{"compound": "orthorhombic GePtZr", "space_group": "Pnma", "system": "(010)-oriented surface, slab thickness = 7.9 Å", "method": "DFT-HSE06", "density of states within about 0.2 eV of the Fermi energy [states/eV per atom]": 0.459}
{"compound": "tetragonal Ir4Nb3Zn", "space_group": "P4/mmm", "system": "(110)-oriented surface, slab thickness = 6.1 Å", "method": "HSE12", "density of states within about 0.2 eV of the Fermi energy [states/eV per atom]": 0.598}
{"compound": "monoclinic Ni4Pd", "space_group": "C2/m", "method": "DFT-r2SCAN", "density of states within about 0.2 eV of the Fermi energy [states/eV per atom]": 1.274, "spin polarisation in the vicinity of the Fermi level [%]": -78.70, "highest spin moment of any atom [Bohr magnetons]": 0.788}
{"compound": "GeMnY", "system": "thin (001)-oriented layer, approximately 14 Å thick, indexed in the ordered unit cell, with Ga on the outermost Y sites", "method": "DFT-PBEsol", "density of states within about 0.2 eV of the Fermi energy [states/eV per atom]": 0.748, "spin polarisation in the vicinity of the Fermi level [%]": -6.25, "highest spin moment of any atom [Bohr magnetons]": 2.176}